Simulation summary

PET-OMAD-S (machine-learned potential) run on indium gallium antimonide InGa4Sb5 (space group R3m), under 4.5 GPa finished: average volume per atom = 27.4 Å^3/atom
r2SCAN run on GeSb4STe6 (space group P-3m1) finished: directional harmonic mean hole mass ⟨1/m_h*⟩⁻¹ = 0.092 mₑ
LDA run on epsilon-zirconium dihydride (space group I4/mmm) finished: density of states within about 0.4 eV of the Fermi energy = 0.218 states/eV per atom
PBEsol run on Y-Co-Rh-Sn compound Y2Co2RhSn (space group C2/m) (remark: without LO-TO splitting) finished: ω_max(Γ) = 296 cm-1